When H_i in platinum (Fm-3m) (alternative low-energy site, H coordinated by 3 Pt, 1.71 Å from the nearest ideal Pt position) is calculated with r²SCAN (remark: run without spin, though r2SCAN would give the crystal moments), the minimum H-Pt distance is 1.78 Å.